Computed values

a-InGaZnO4 obtained at a quenching rate of 270 K ps⁻¹, O atom (of a hydroxyl; neighbours Zn at 2.04 Å (which has 5 O), In at 2.22 Å (6 O); H at 0.972 Å; 0.97 Å from the defect) at interstitial H (charge +1; as a hydroxyl; nearest metals Zn at 2.5 Å, Ga at 2.6 Å, In at 2.6 Å, Zn at 2.9 Å and In at 3.1 Å) | DFT (r2SCAN) (remark: not checked against measurements; a learned potential made the glass; without the cell's charged background, about 0.2 eV higher per unit of positive charge; with the core hole its sign may differ) | initial-state O 1s binding-energy shift (relative to its element's mean in the defect-free film): 0.22 eV | initial-state O 1s binding-energy shift (relative to the same atom without the defect): 0.50 eV
amorphous In-Ga-Zn oxide (In:Ga:Zn = 5:1:3), O atom (neighbours Zn at 1.98 Å (which has 6 O), In at 2.07 Å (6 O), In at 2.11 Å (6 O)), defect-free, quenched sample 1 | DFT (r2SCAN) (remark: not checked against measurements; a learned potential made the glass) | initial-state O 1s binding-energy shift (relative to its element's mean in the defect-free film): -0.85 eV
a-InZnO (In:Zn = 1:1), O atom (bonded to 3 In and 1 Zn; 3.30 Å from the defect) at an O vacancy (charge 0; the missing O was bonded to 2 In and 1 Zn; nearest metals Zn at 1.7 Å, In at 1.7 Å, In at 2.1 Å, In at 3.2 Å and In at 3.4 Å) | DFT (r2SCAN) (remark: not checked against measurements; a learned potential made the glass; with the core hole its sign may differ) | initial-state O 1s binding-energy shift (relative to its element's mean in the defect-free film): 0.00 eV | initial-state O 1s binding-energy shift (relative to the same atom without the defect): 0.03 eV
amorphous InGaZnO_x (In/Ga/Zn molar ratio 2/1/1), O atom (bonded to 2 In and 1 Ga; 3.05 Å from the defect) at an O vacancy holding one H (charge -1; as H on metal; the missing O was bonded to 3 In and 1 Zn; nearest metals Zn at 1.9 Å, In at 2.2 Å, In at 2.2 Å, In at 2.8 Å and Zn at 3.5 Å) | DFT (r2SCAN) (remark: not checked against measurements; a learned potential made the glass; it may ionize in a larger cell; metals trap two of the electrons, and in HSE06 such forms are almost never as stable as charge +1; without the cell's charged background, about 0.2 eV higher per unit of positive charge; with the core hole its sign may differ) | initial-state O 1s binding-energy shift (relative to its element's mean in the defect-free film): -0.15 eV | initial-state O 1s binding-energy shift (relative to the same atom without the defect): 0.03 eV